Simulation summary

## a-Si3N4 with 4.3 NH2/nm² and 4.3 NH/nm², HfCl4 adsorbed on a full inhibitor layer of butylamine (bound by BuNH2 → C4H11N*; 1.7 per nm²), less one molecule per cell,, surface cell area 1.16 nm²
r2SCAN+rVV10 results
remark: one patch of a glass that a learned potential made; the slab has a lower form
nearest-neighbor distance from the molecule's Cl to surface H: 2.15 Å
nearest-neighbor distance from the molecule's Hf to surface N: 2.16 Å
h(Hf) of the precursor above the uppermost heavy atom of the unperturbed layer: -1.9 Å
net molecular charge in the adsorbed state (Bader partitioning): -0.26 e

## amorphous SiO2 with 4.1 OH per nm², MoO2Cl2 adsorbed on a full inhibitor layer of trimethoxy(phenyl)silane (bound by SiPh(OMe)3 + H* → SiC8H11O2* + CH4O; 2.1 per nm²), 1.45 nm² cell
r2SCAN+rVV10 results
remark: one patch of a glass that a learned potential made; the slab has a lower form
nearest-neighbor distance from the molecule's Cl to surface H: 2.40 Å
minimum interatomic distance between Mo of the adsorbed molecule and O of the inhibitor layer: 2.51 Å
nearest-neighbor distance from the molecule's Mo to surface O: 2.22 Å
h(Mo) of the precursor above the uppermost heavy atom of the unperturbed layer: -2.6 Å
net molecular charge in the adsorbed state (Bader partitioning): -0.12 e

## amorphous TiO2 surface with an OH density of 4.1 nm⁻², TiCl4 adsorbed on a full inhibitor layer of bis(dimethylamino)dimethylsilane (bound by SiMe2(NMe2)2 + H* → SiC4H12N* + C2H7N; 2.0 per nm²), less one molecule per cell,, surface cell area 1.46 nm²
r2SCAN+rVV10 results
remark: one patch of a glass that a learned potential made
nearest-neighbor distance from the molecule's Cl to surface H: 2.34 Å
nearest-neighbor distance from the molecule's Cl to surface Ti: 2.48 Å
nearest-neighbor distance from the molecule's Ti to surface O: 1.86 Å
h(Ti) of the precursor above the uppermost heavy atom of the unperturbed layer: -0.9 Å
net molecular charge in the adsorbed state (Bader partitioning): -0.12 e